* w-GaN:B with B at 8.33% of cation sites, (0001) epitaxial film, 0% biaxial strain, alloy modeled by one Ga44B4N48 SQS: DFT-PBEsol (remark: the same calculation in r2SCAN+rVV10 missed its lab check) optical dielectric constant normal to the c-axis 5.82, ε_zz^∞ (z ∥ c) 6.01
* Ir(acac)3/Ir(111), acac: acetylacetonate: RPBE//rev-vdW-DF2 (remark: the same calculation in rev-vdW-DF2 missed its lab check) chemisorption or physisorption energy (negative if bound) 1.53 eV, formation energy (reference phases: Ir(s), CH4(g), H2O(g), H2(g)) 21.74 eV
* YAuSi (P63/mmc, #194), at the r2SCAN equilibrium geometry: r²SCAN + SOC resistivity–mean free path product for transport along a, constant-λ approximation 21.0 ×10⁻¹⁶ Ω m², product of bulk resistivity and electron mean free path for current along c, with constant mean free path 18.6 ×10⁻¹⁶ Ω m², ρλ product (constant mean free path, from the direction-averaged conductivity) 20.2 ×10⁻¹⁶ Ω m²
* gas-phase reaction ZrCp(OH)3 → ZrCp(OH)2 + OH: a collision-limit estimate on r²SCAN-D4//PBE0-D3(BJ) (remark: not checked against measurements) log10(k∞,max/s⁻¹) at 200 °C -36.8, log10(k∞,max/s⁻¹) at 300 °C -27.6, log10(k∞,max/s⁻¹) at 400 °C -21.1
* amorphous SiO2 dried to 1.4 free OH per nm², with strained Si atoms exposed, reaction Mo(CO)6 → Mo(CO)5* + CO, A = 1.45 nm², P = 10 Pa: transition-state theory on rev-vdW-DF2//r²SCAN+rVV10 (remark: this method missed its lab check on sticking probabilities; one patch of a glass that a learned potential made; the slab has a lower form) log10 of the net rate per site in s⁻¹ at 150 °C, ignoring competing reactions -10.1, log10 of the net rate per site in s⁻¹ at 250 °C, ignoring competing reactions -8.2, log10 of the net rate per site in s⁻¹ at 350 °C, ignoring competing reactions -6.8, log10 of the net rate per site in s⁻¹ at 450 °C, ignoring competing reactions -5.8
* C (Fd-3m, #227), point defect Be_C, total magnetic moment 1 μB for q = -1 and 0 μB for q = -2: DD-r²SCAN (remark: such values missed their lab check) photon energy of vertical emission on electron capture at charge -1, if radiative 2.82 eV, E_opt (vertical), electron photoionization to the conduction band from charge -2 3.54 eV, photon energy of vertical emission on hole capture at charge -2, if radiative 2.05 eV, Franck-Condon photoionization energy for hole release from charge -1 2.77 eV
* rhombohedral YOF (R-3m, #166), point defect Sn_Y: r²SCAN with HSE06 band edges (remark: such peaks were too low in GaN; this method missed its lab check on levels) PL peak position for radiative hole capture by the -1 charge state 2.16 eV
* zircon (ZrSiO4), point defect P_Si, charge +1, atom: O with 1 P at 1.54 Å and 2 Zr at 2.23 to 2.36 Å, 1.5 Å from the defect: PBEsol ΔSCF on r²SCAN geometries (remark: such values missed their lab check) O 1s core-level binding energy shift from the defect-free crystal 1.29 eV
* gas-phase reaction InMe2Cl + HF → InMeFCl + CH4: CCSD(T)//PBE0-D3(BJ) (remark: not checked against measurements) reaction enthalpy ΔH_r at T = 298 K -75.2 kJ/mol
* ion-pair production in the gas phase (e + SO2Cl2 → SO2Cl⁺ + Cl⁻ + e): CCSD(T)//ωB97X-D3(BJ) (remark: not checked against measurements) minimum energy thermochemically required for the reaction at 0 K 8.87 eV
* clean (111) surface of copper, inhibitor layer of 1,2-ethanedithiol (bound by ethanedithiol → C2H5S2* + ½ H2), cell footprint 1.48 nm²: rev-vdW-DF2//r²SCAN+rVV10 (remark: r2SCAN+rVV10 missed its lab check on layers' densities and losses) saturated surface coverage, with filling stopped when sites run out or the energy gain per further molecule is more than 1.2 eV below that of the first 6.1 molecules per nm²
* Ge (Fd-3m, #227), strained along the (111) plane normal, no lateral cell relaxation: HSE06 on r²SCAN geometries (remark: not checked against measurements; a rough estimate, from a coarse k-mesh) σ_ideal (uniaxial strain, est. at r2SCAN ε_peak) 14.9 GPa